Computed values

| Crystal | Symmetry | Method | Energy above the convex hull [meV per atom] | Energy of cohesion [eV atom⁻¹] | Volumetric mass density [g/cm^3] |
|---|---|---|---|---|---|
| Y3In3ZrSe8 | R-3m, No. 166 | r2SCAN+rVV10 | 34 | 4.74 | 5.14 |